DFT results

Crystal; Space group; System; Method; Remark; Result
ordered Hg0.25Zn0.75S0.75Te0.25; P3m1; P-on-S substitution (next to 3 Hg and 1 Zn), 1/12 substitution; HSE06; -; "calculated widest gap near the Fermi level 0.970 eV; calculated gap between filled and empty levels 0.000 eV"
SnGeSi6; Pmm2; P substituting for Ge, 1 in 4; PBEsol; doubtful; substitution energy 0.1 eV
Al1 O1; I4/mmm; -; MACE-MPA-0+D3(BJ) (machine-learned potential); -; volume 12 Å³ per atom
Al2 Ca1 Te4(100); I422; 4.0 Å thick; mTASK; -; electron affinity 2.1 eV
ordered Ta0.5Nb0.5C; P4/nmm; neutral Ta vacancy, cell size N_atoms = 32; r²SCAN; -; density of states within about 0.4 eV of the Fermi level 0.303 states/eV per atom
Ge2 P1 Ti3 Zr3; P-62m; -; r2SCAN+SOC; -; density of states within about 0.4 eV of the Fermi level 0.429 states/eV per atom
Mn2Al5Ga; Pnnm; -; MACE-MPA-0 (machine-learned potential); -; "transverse speed of sound in a polycrystal 3.658 km/s; elastic Debye temperature 479.1 K"
Al3 As4 Ga3 P2; Pm; Te-on-As substitution (site 4 of 4), 1/8 substitution; r²SCAN; -; "calculated widest gap near the Fermi level 1.427 eV; calculated gap between filled and empty levels 0.000 eV"